trigonal RbFeMo<sub>2</sub>O<sub>8</sub> (rubidium iron molybdate) (P-3m1, No. 164) (uniaxially strained by +3% along [1-100]) was studied in PET-OMat-S (machine-learned potential), where its energy relative to the unstrained structure equals 4.205 meV/atom and its uniaxial stress σ (positive in tension) equals 2.518 GPa.
Within DFT-LDA, rhombohedral Bi2 Mg1 O6 Ti1 (R3, No. 146) (under biaxial strain of +1.6% in the (0001) plane) is found to have an energy relative to the unstrained structure of 5.708 meV/atom and an average in-plane stress (tensile positive) of 5.008 GPa.